Calculated properties

LaMg8Ag4 (I4/mmm) was studied in DFT-r2SCAN, where its mean Bader effective charge QB of La equals 1.11 e, its mean Bader effective charge QB of Mg equals 1.14 e and its mean Bader effective charge QB of Ag equals -2.49 e.
hexagonal BaPdSb (P-6m2, no. 187) was studied in r2SCAN+rVV10, where its mean Bader effective charge QB of Ba equals 1.32 e, its mean Bader effective charge QB of Pd equals -0.74 e and its mean Bader effective charge QB of Sb equals -0.58 e.